| Compound | Symmetry | Case | Theory | Remark | Result |
|---|---|---|---|---|---|
| ordered Zn0.2Cd0.8Se0.2S0.8 | P1, No. 1 | - | DFT-HSE06 | - | median optical transition energy 6.938 eV; mixing energy relative to ZnCd4Se5 and ZnCd4S5 in the I-4 structure 2.505 meV per atom |
| lithium aluminum selenide (LiAlSe2) | I-42d, No. 122 | (110) facet, slab thickness = 4.1 Å | HSEsol | doubtful: it includes the strain energy of another functional's geometry | E_surf 0.31 J/m^2 |